a learned potential, harmonic, on a structure that the potential relaxed and DFT didn't run on TlPbBiF6 [#174] finished: MLIP-predicted lowest ω_opt(Γ) (< 0 if imaginary) = -72 cm⁻¹, ML-potential frequency of the top Gamma-point phonon excluding the LO shift = 405 cm⁻¹, MLIP-predicted frequency of the softest cell-doubling mode (negative for an unstable mode) = -98 cm⁻¹, most negative phonon frequency (MLIP, 0 if no imaginary modes) = -98 cm⁻¹, phonon ω_max (MLIP) = 406 cm⁻¹
DFT-PBE run on CaY2Se4 [#227] finished: cell volume per atom = 31 Å3/atom
DD-r²SCANH with spin-orbit coupling run on NaTl2BiF6 [#225] finished: computed band-gap energy = 6.3 eV
hybrid DFT (HSE06) run on tetrahedral LiFeO2 finished: magnetic moment = 0.0 Bohr magnetons per atom
r²SCAN+rVV10 run on CsRuCu3As2 [#62] finished: computed band-gap energy = 0.0 eV
a study of an altermagnet's splitting in HSE06 (with r²SCAN+U's k-mesh correction) run on BiCrO3 [Pnma] (remark: from a coarse k-mesh) finished: HSE06 mean altermagnetic band splitting = 0.046 eV
r²SCAN+rVV10 run on ZnCN2 [#122] finished: theoretical density = 3.42 g cm⁻³, formation energy ΔEcp relative to the most competing phases = -121 meV/atom, E_coh = 4.91 eV/atom
DFT-PBE run on LaCuZn [#62] finished: cell volume per atom = 21 Å3/atom